{"formula": "wurtzite-structure (B4) CoO(0001) with 5.7 bridging OH per nm², standing in for the native oxide of cobalt", "case": "reaction C3H9OSi* + H2 → C3H10OSi + H* at a full inhibitor layer of (dimethylamino)trimethylsilane (bound by SiMe3(NMe2) + H* → SiC3H9* + C2H7N; 2.8 per nm²), 1.40 nm² surface unit cell", "xc": "r²SCAN+rVV10", "length of the new H-Co bond in the product [Å]": 1.59}